First-principles data

formula & theory & d(Al–Cl) at the transition state for the bond being cleaved [Å] & magnitude of the TS imaginary frequency with the slab atoms held fixed [1/cm] & net QTAIM charge on the adsorbate in the transition state [e] & ZPE difference between transition state and initial state [eV] \\
\hline
decomposition of adsorbed Al(N(CH3)2)3Cl to adsorbed Al(N(CH3)2)3 and adsorbed Cl on RhAl(110) terminated by both Al and Rh & rev-vdW-DF2 & 2.69 & 112 & -0.67 & -0.05 \\